Computed values

crystal & space group & case & functional & remark & shortest Cl–neighbor distance in the first coordination shell [Å] & distance from chlorine to the furthest atom in its first coordination sphere [Å] \\
\hline
tetragonal K₂ReF₄Cl₂ & P4/mmm, tetragonal & 1.5 GPa & DFT (PBE) & doubtful & 2.992 & 2.999 \\